Simulation summary

## NiAs-type TiSb, (20-23) surface plane
r²SCAN results
specific surface energy: 1.07 J m-2